{"formula": "Fe3Pt4Cu", "sg": "P4/mmm", "xc": "PBEsol", "formation energy [eV/atom]": -0.20}
{"formula": "tetragonal Mg₂Zn₃S₅", "sg": "I4̄m2", "xc": "SevenNet-0 (machine-learned potential)", "formation energy [eV/atom]": -1.04}
{"formula": "HfZrTiNi4As4", "sg": "Pm", "xc": "BEEF-vdW", "remark": "doubtful: it includes the strain energy of another functional's geometry", "formation energy [eV/atom]": -0.71}
{"formula": "monoclinic CoNi₄", "sg": "C2/m", "xc": "PBEsol", "formation energy [eV/atom]": 0.00}
{"formula": "monoclinic Sc₂Zr₂N₃", "sg": "C2/m", "xc": "r2SCAN+SOC", "remark": "doubtful: it includes the strain energy of another functional's geometry", "formation energy [eV/atom]": -1.79}
{"formula": "rhombohedral Au₂Cu₃", "sg": "R3̄m", "xc": "r2SCAN+rVV10", "formation energy [eV/atom]": 0.07}
{"formula": "AuAlClBr3", "sg": "P1", "xc": "r2SCAN+D3(BJ)", "formation energy [eV/atom]": -1.08}
{"formula": "tetragonal MnIr₂Co", "sg": "I4̄m2", "xc": "r2SCAN", "remark": "doubtful: it includes the strain energy of another functional's geometry", "formation energy [eV/atom]": -0.08}
{"formula": "hexagonal Mg₃Ni₂PdGa₃", "sg": "P6̄", "xc": "r2SCAN-L", "formation energy [eV/atom]": -0.36}
{"formula": "trigonal Zn₃RuOs₂F₁₈", "sg": "P3", "xc": "PBEsol", "formation energy [eV/atom]": -1.83}
{"formula": "Hf2Ti2P5", "sg": "C2/m", "xc": "PBEsol", "formation energy [eV/atom]": -1.02}
{"formula": "VRuGa", "sg": "I4mm", "xc": "r2SCAN+SOC", "remark": "doubtful: it includes the strain energy of another functional's geometry", "formation energy [eV/atom]": -0.39}
{"formula": "rhombohedral LaAuCu₂", "sg": "R3m", "xc": "HSE06", "remark": "doubtful: it includes the strain energy of another functional's geometry", "formation energy [eV/atom]": -0.36}
{"formula": "monoclinic ZrVTe₄", "sg": "P2/m", "case": "2D slab, 1L", "xc": "HSE06+D3(BJ)", "remark": "doubtful: it includes the strain energy of another functional's geometry", "formation energy [eV/atom]": -0.55}
{"formula": "cubic Ti₂MnFe", "sg": "Fm3̄m", "xc": "r2SCAN", "remark": "doubtful", "formation energy [eV/atom]": -0.17}
{"formula": "orthorhombic HMgOF", "sg": "Pmn2₁", "xc": "HSE06", "remark": "doubtful: it includes the strain energy of another functional's geometry", "formation energy [eV/atom]": -2.53}
{"formula": "monoclinic Cu₄SnSiS₆", "sg": "Cm", "xc": "optB86b-vdW", "remark": "doubtful: it includes the strain energy of another functional's geometry", "formation energy [eV/atom]": -0.49}
{"formula": "HfZr2S3Se3", "sg": "Cm", "xc": "r2SCAN+D3(BJ)", "formation energy [eV/atom]": -1.72}
{"formula": "Pd5Ag7", "sg": "C2/m", "xc": "r2SCAN", "formation energy [eV/atom]": -0.07}
{"formula": "rhombohedral La₂Se₃", "sg": "R3̄c", "measured": "La2Se3 (I-43d): formation enthalpy -933.5 kJ/mol, or -1.935 eV/atom", "xc": "r2SCAN", "formation energy [eV/atom]": -2.29}
{"formula": "rhombohedral Zr₄S₃OH₄Br₄", "sg": "R3m", "xc": "rMS-RPBEl", "remark": "doubtful: it includes the strain energy of another functional's geometry", "formation energy [eV/atom]": -1.25}
{"formula": "Be2HgZnTe4", "sg": "P3m1", "xc": "vdW-DF3-opt1", "remark": "doubtful: it includes the strain energy of another functional's geometry", "formation energy [eV/atom]": -0.24}
{"formula": "monoclinic Al₁₂CoNi₂", "sg": "C2/m", "xc": "PET-OMat-S (machine-learned potential)", "formation energy [eV/atom]": -0.21}
{"formula": "monoclinic Hf₇TiC₈", "sg": "C2/m", "xc": "HSE06", "formation energy [eV/atom]": -1.03}
{"formula": "trigonal Sc₆Ag₅AuAl₆", "sg": "P3", "xc": "HSE06", "formation energy [eV/atom]": -0.48}
{"formula": "orthorhombic Sr₄Ag", "sg": "Fdd2", "xc": "GAM", "remark": "doubtful: it includes the strain energy of another functional's geometry", "formation energy [eV/atom]": 0.07}
{"formula": "monoclinic La₃Au₃AlGa₅", "sg": "Cm", "xc": "PBEsol", "formation energy [eV/atom]": -0.66}
{"formula": "RuO2", "sg": "C2/m", "measured": "RuO2 (P42/mnm): formation enthalpy -72.8 kcal/mol (298 K)", "xc": "LDA", "remark": "doubtful: it includes the strain energy of another functional's geometry", "formation energy [eV/atom]": -1.35}
{"formula": "monoclinic InGa₂Te₃", "sg": "C2/m", "case": "2D slab, 1L", "xc": "rev-vdW-DF2", "formation energy [eV/atom]": -0.23}
{"formula": "orthorhombic CaNiGa₄", "sg": "Pmma", "xc": "r2SCAN", "formation energy [eV/atom]": -0.42}
{"formula": "FeCo3Pd2", "sg": "P3m1", "xc": "vdW-DF2", "remark": "doubtful: it includes the strain energy of another functional's geometry", "formation energy [eV/atom]": 0.20}
{"formula": "tetragonal Mn₄Ni₅PdCu₂", "sg": "I4mm", "xc": "MACE-MPA-0 (machine-learned potential)", "formation energy [eV/atom]": -0.04}